Compound & Symmetry & Case & Functional & Result \\
\hline
ordered Mg$_{0.5}$Cd$_{0.5}$S & Pmmn & arsenic atom occupying a sulfur lattice site (next to 4 Cd and 2 Mg), 1 of 16 replaced & DFT-HSE06 & calculated widest gap near the Fermi level 1.543 eV; calculated gap between filled and empty levels 0.000 eV \\
KMgAgSe$_{2}$ & Cmme & neutral antisite silver on the magnesium sublattice, 30-atom supercell, referenced to the pure elements & DFT-r2SCAN & formation energy 3.15 eV \\
BaSr3Ca4Sn4 & Pm & - & AM05 & calculated band gap 0.32 eV \\
NbV$_{5}$W$_{4}$ & P4/mmm & (110) surface plane, thickness t = 8.6 Å & BLYP & density of states within about 0.2 eV of the Fermi level 1.032 states/eV per atom \\